DFT results

## a regular Si-N bond near the interface of nitrided SiO2 on Si(001), 1.5 Å into the amorphous SiO2 from interface 1, total charge 0, reaction: Si-N + NH3 → Si-NH2 + H-N
r2SCAN results
remark: one path at one site in one model; the bonds that change differ from those named; not checked against measurements
energy of the initial state relative to the neutral site alone and NH3 in the gas: 1.40 eV
energy of the transition state relative to the neutral site alone and NH3 in the gas: 2.13 eV
energy of the final state relative to the neutral site alone and NH3 in the gas: 1.88 eV

## regular gallium–oxygen bond near the interface of amorphous SiO₂ on β-Ga₂O₃(2̄01), 0.0 Å into the β-Ga2O3 from interface 1, total charge 0, reaction: Ga-O + NH3 → Ga-NH2 + H-O
RPBE results
remark: one path at one site in one model; not checked against measurements
energy of the initial state relative to the neutral site alone and NH3 in the gas: 1.57 eV
energy of the transition state relative to the neutral site alone and NH3 in the gas: 2.24 eV
energy of the final state relative to the neutral site alone and NH3 in the gas: 1.59 eV